Calculated properties

1. β-Si3N4(0001) with 6.0 NH2 and 6.0 NH per nm², etch step (*N)2(*NH)SiCl + HF(g) + H2O(g) → (*N)2SiClF···*NH2 + H2O(g) (HF adding across the Si-N back bond (to *NH), with H2O as the proton's relay), 1.50 nm² cell: transition-state theory on HSE06-D3(BJ)//r²SCAN+rVV10 (remark: r2SCAN+rVV10 missed its lab check on barriers) log base 10 of the per-second reaction rate constant of the adsorbed species at 25 °C -15.0, log base 10 of the per-second reaction rate constant of the adsorbed species at 250 °C -3.2, log base 10 of the per-second reaction rate constant of the adsorbed species at 600 °C 3.0